* bare Cu(111) versus methylated amorphous SiO2 (a model of SiOCH), with 2.8 Si-CH3 and 1.4 OH per nm², initial uptake of bis(ethylcyclopentadienyl)ruthenium after the inhibitor 3-hexyne (100 Pa; a full layer wherever it stays), precursor at 10 Pa: transition-state theory on rev-vdW-DF2//r²SCAN+rVV10 (no better than guessing on published processes) (remark: this method missed its lab check on sticking probabilities; first steps on ideal surfaces, not a film's selectivity; one patch of a glass that a learned potential made; the slab may have a lower form; this approach missed its lab check on selectivity; uptake on Cu(111) is rough; uptake on SiOCH may be too high) log10 of the relative uptake rate on Cu(111) versus SiOCH at 250 °C 1.8